Computed values

amorphous Si3N4 with NH2 and NH surface densities of 4.3 and 4.3 nm⁻², respectively, surface N atom (bonded to H and 2 Si; donating an H bond to N; 1.7 Å below the adsorbate-free surface's top heavy atom) beside reacted CF3COOH (split into C2F3O2 (on Si) and H (on N)), surface coverage 0.86 nm⁻² by r2SCAN+rVV10 (remark: one small patch, and a learned potential made the glass; the surface is metastable, as it has a lower form; other products may be lower) → d(N–H) 1.01 Å, smallest bonded N–Si distance 1.69 Å, largest bond length d(N–Si) 1.71 Å, r(H···N) as hydrogen-bond donor 2.06 Å